First-principles data

orthorhombic Mo<sub>2</sub>C(101) on orthorhombic W<sub>2</sub>C(101), lattice match 2
functional: r2SCAN+rVV10
work of separation: 7.10 J/m2
shortest nearest-neighbour distance across the interface: 2.09 Å
contact potential across the interface: 0.187 eV

Pm-3m Ti3AlN(100) on Fm-3m Cu(100)
functional: r2SCAN+rVV10
work of separation: 3.33 J/m2
shortest nearest-neighbour distance across the interface: 2.40 Å
contact potential across the interface: -0.282 eV

cubic GaN(110) on orthorhombic KNbO<sub>3</sub>(010)
functional: r2SCAN+rVV10
work of separation: 1.10 J/m2
shortest nearest-neighbour distance across the interface: 1.92 Å
interface dipole potential step ΔV: 1.21 eV

tetragonal Nd<sub>2</sub>O<sub>2</sub>Te(101) on orthorhombic CaSO<sub>4</sub>(001), lattice match 2
functional: r2SCAN+rVV10
work of separation: 0.548 J/m2
shortest nearest-neighbour distance across the interface: 2.21 Å
interface dipole potential step ΔV: -1.50 eV

P21/m TaSe3(10-1) on R-3m HgIn(10-14), fit 2
functional: r2SCAN+rVV10
work of separation: 0.650 J/m2
shortest nearest-neighbour distance across the interface: 2.89 Å
contact potential across the interface: 1.16 eV

orthorhombic PbBr<sub>2</sub>(001) on rhombohedral Al<sub>2</sub>O<sub>3</sub>(01-12), lattice match 2
functional: r2SCAN+rVV10
work of separation: 0.502 J/m2
shortest nearest-neighbour distance across the interface: 2.64 Å
interface dipole potential step ΔV: 0.0607 eV

R-3m KSmS2(10-14) on F-43m GaAs(110)
functional: r2SCAN+rVV10
work of separation: 0.532 J/m2
shortest nearest-neighbour distance across the interface: 2.44 Å
interface dipole potential step ΔV: -1.32 eV

orthorhombic SrN<sub>6</sub>(011) on tetragonal InGaAs<sub>2</sub>(100) [zincblende (110)]
functional: r2SCAN+rVV10
work of separation: 0.583 J/m2
shortest nearest-neighbour distance across the interface: 2.13 Å
interface dipole potential step ΔV: -0.674 eV

I4/mmm Mn2Au(001) on Pnma NiGe(001)
functional: r2SCAN+rVV10
work of separation: 2.89 J/m2
shortest nearest-neighbour distance across the interface: 2.36 Å
contact potential across the interface: -0.629 eV

tetragonal WSi<sub>2</sub>(110) on orthorhombic SiS<sub>2</sub>(010)
functional: r2SCAN+rVV10
remark: this method failed a lab check: work of separation
work of separation: 0.634 J/m2

monoclinic Ta<sub>2</sub>O<sub>5</sub>(100) on monoclinic AlNbO<sub>4</sub>(20-1)
functional: r2SCAN+rVV10
work of separation: 1.01 J/m2
shortest nearest-neighbour distance across the interface: 2.07 Å
interface dipole potential step ΔV: 0.700 eV

hexagonal Si<sub>3</sub>N<sub>4</sub>(10-10) on orthorhombic YCrO<sub>3</sub>(001)
functional: r2SCAN+rVV10
work of separation: 2.33 J/m2
shortest nearest-neighbour distance across the interface: 1.65 Å

orthorhombic Ga(111) on trigonal PdTe<sub>2</sub>(0001)
functional: r2SCAN+rVV10
work of separation: 1.04 J/m2
shortest nearest-neighbour distance across the interface: 2.65 Å
contact potential across the interface: -0.415 eV

film of tetragonal copper zinc germanium sulfide (001) on cubic beryllium selenide (100)
functional: r2SCAN+rVV10
work of separation: 1.57 J/m2
shortest nearest-neighbour distance across the interface: 2.18 Å
interface dipole potential step ΔV: -1.28 eV

trigonal BaMg<sub>2</sub>Sb<sub>2</sub>(0001) on rhombohedral Al<sub>2</sub>O<sub>3</sub>(0001)
functional: r2SCAN+rVV10
work of separation: 2.16 J/m2
shortest nearest-neighbour distance across the interface: 2.24 Å
interface dipole potential step ΔV: 0.838 eV

cubic RuGe(100) on orthorhombic CaH<sub>2</sub>(100)
functional: r2SCAN+rVV10
work of separation: 2.10 J/m2
shortest nearest-neighbour distance across the interface: 1.64 Å
interface dipole potential step ΔV: 0.999 eV

trigonal Ta<sub>2</sub>C(0001) on orthorhombic Co<sub>2</sub>Si(101), lattice match 4
functional: r2SCAN+rVV10
work of separation: 5.86 J/m2
shortest nearest-neighbour distance across the interface: 2.30 Å
contact potential across the interface: 0.0690 eV

hexagonal Dy(10-10) on trigonal SrMg<sub>2</sub>Sb<sub>2</sub>(10-11)
functional: r2SCAN+rVV10
remark: this method failed a lab check: work of separation
work of separation: 1.23 J/m2

hexagonal Mg(0001) on tetragonal ZrSiS(001)
functional: r2SCAN+rVV10
work of separation: 0.762 J/m2
shortest nearest-neighbour distance across the interface: 2.45 Å
contact potential across the interface: -0.951 eV

cubic ZrO<sub>2</sub>(111) on trigonal SnS<sub>2</sub>(0001), lattice match 2
functional: r2SCAN+rVV10
work of separation: 0.294 J/m2
shortest nearest-neighbour distance across the interface: 3.02 Å
interface dipole potential step ΔV: 0.0958 eV

cubic VIr<sub>3</sub>(110) on W(110) (Im-3m)
functional: r2SCAN+rVV10
work of separation: 5.94 J/m2
shortest nearest-neighbour distance across the interface: 2.51 Å
contact potential across the interface: -0.298 eV

tetragonal MgF<sub>2</sub>(100) on tetragonal BaHfN<sub>2</sub>(001), lattice match 2
functional: r2SCAN+rVV10
work of separation: 0.290 J/m2
shortest nearest-neighbour distance across the interface: 3.07 Å
interface dipole potential step ΔV: 0.448 eV

tetragonal NbO<sub>2</sub>(101) on orthorhombic Ag<sub>2</sub>BaSnS<sub>4</sub>(001)
functional: r2SCAN+rVV10
work of separation: 1.10 J/m2
shortest nearest-neighbour distance across the interface: 2.33 Å
interface dipole potential step ΔV: -0.972 eV

orthorhombic Cu<sub>3</sub>Sn(100) on orthorhombic ZrSi(001)
functional: r2SCAN+rVV10
work of separation: 2.59 J/m2
shortest nearest-neighbour distance across the interface: 2.32 Å
contact potential across the interface: 1.07 eV